[DFT (PBEsol)] In₂Ga₃N₃Sb₂ in R3m: density of states within about 0.2 eV of the Fermi level = 0.212 states/eV per atom
[DFT (PBEsol)] BaVO₃ in Pm3̄m, +1.5% uniaxial strain along [111] (remark: doubtful): magnetic moment = 0.06 μB per atom
[DFT (LDA)] C₃Cl₃N₃ in C2/c: electron effective mass = 2.55 electron masses
[DFT (r2SCAN)] Ti₂Ru₂CoCuAl₂ in P4̄m2: bulk modulus = 200 GPa
[DFT (PBEsol)] Ag₂CaBr₄ in C2/m: formation energy = -1.15 eV per atom
[SevenNet-0 (machine-learned potential)] KIrF₆ in R3̄m (remark: without LO-TO splitting): highest zone-center phonon = 608 cm⁻¹
[r2SCAN+D3(BJ)] C₁₆H₂₈CuN₂O₂ in C2/c, -1.5% biaxial strain in the (100) plane (remark: doubtful): hole mass (harmonic mean over directions) = 5.642 m_e
[GLLB-SC] BeZn3Se4 in P-43m, -1.5% uniaxial strain along [001]: calculated band gap = 3.01 eV